According to r2SCAN + T-matrix and Boltzmann transport, a substitutional Hf impurity at the Si site in 4H-SiC (P63mc) (4H polytype, quasi-cubic (k) Si site, neutral, 1e20 defects/cm³, averaged over directions) (remark: this method missed its lab check) has a drop in κ_lat at T = 300 K of 69 % and an additional thermal resistivity at 300 K of 5.1 m K/kW.
According to HSE06 (partly with r2SCAN force constants) + T-matrix and Boltzmann transport, a vacancy on the In sublattice of c-In2O3 (C2-symmetric In site, charge -3, no free-carrier scattering, 1e20 defects/cm³) (remark: the same calculation in r2SCAN missed its lab check on dopants that give free carriers; the defect's scattering is probably a little low; the change in the bonds probably reaches beyond the atoms calculated; a lower structure may have been missed; this charge state may not be the stable one) has a drop in κ_lat at T = 300 K of 22 % and an additional thermal resistivity at 300 K of 23 m K/kW.
At the r2SCAN + T-matrix and Boltzmann transport level, a Cl substitutional in C (Fd-3m) (charge +1, no free-carrier scattering, 1e20 defects/cm³) (remark: this method missed its lab check on dopants that give free carriers) shows a drop in κ_lat at T = 300 K of 79 % and an additional thermal resistivity at 300 K of 1.7 m K/kW.
According to PBEsol (partly with r2SCAN force constants) + T-matrix and Boltzmann transport, an O substitutional in Si (neutral, O relaxed off the site, like an interstitial beside a vacancy, 1e20 defects/cm³) (remark: the same calculation in r2SCAN missed its lab check; from a small supercell, whose images affect the defect strongly) has a drop in κ_lat at T = 300 K of 69 % and an additional thermal resistivity at 300 K of 17 m K/kW.
According to HSE06 (partly with r2SCAN force constants) + T-matrix and Boltzmann transport, a substitutional Na impurity at the In site in zinc indium gallium oxide ZnInGaO4 (R3m) (ordered model, charge -2, no free-carrier scattering, 1e20 defects/cm³, averaged over directions) (remark: the same calculation in r2SCAN missed its lab check on dopants that give free carriers; the defect's scattering is probably a little low; the change in the bonds probably reaches beyond the atoms calculated; the real, disordered material conducts heat much less well; probably a little high, from the phonon mesh) has a drop in κ_lat at T = 300 K of 15 % and an additional thermal resistivity at 300 K of 7.0 m K/kW.
According to HSE06 (partly with r2SCAN force constants) + T-matrix and Boltzmann transport, a substitutional Fe impurity at the Al site in aluminum nitride AlN (charge +1, 4 unpaired electrons, no free-carrier scattering, 1e20 defects/cm³, averaged over directions) (remark: the same calculation in r2SCAN missed its lab check on dopants that give free carriers; the defect's scattering is probably a little low; leaves out scattering by the defect's spin or reorientation) has a drop in κ_lat at T = 300 K of 53 % and an additional thermal resistivity at 300 K of 3.3 m K/kW.
According to HSE06 (partly with r2SCAN force constants) + T-matrix and Boltzmann transport, a substitutional Nb impurity at the In site in indium phosphide InP (neutral, 2 unpaired electrons, 1e20 defects/cm³) (remark: the same calculation in r2SCAN missed its lab check; leaves out scattering by the defect's spin or reorientation; from a small supercell, whose images affect the defect strongly) has a drop in κ_lat at T = 300 K of 38 % and an additional thermal resistivity at 300 K of 8.6 m K/kW.
According to r2SCAN + T-matrix and Boltzmann transport, a substitutional Sb impurity at the Zn site in zinc oxide ZnO (charge +3, no free-carrier scattering, 1e20 defects/cm³, averaged over directions) (remark: this method missed its lab check on dopants that give free carriers; the defect's scattering is probably a little low; the change in the bonds probably reaches beyond the atoms calculated) has a drop in κ_lat at T = 300 K of 52 % and an additional thermal resistivity at 300 K of 23 m K/kW.